compound  space group  method  result
Zn2GeS4  I-42m  r2SCAN+rVV10  total magnetic moment per atom 0.00 Bohr magnetons per atom
Sc<sub>2</sub>AsS  R-3m  isotropic Eliashberg theory in r2SCAN  T<sub>c</sub> (isotropic Migdal–Eliashberg) 0.0 K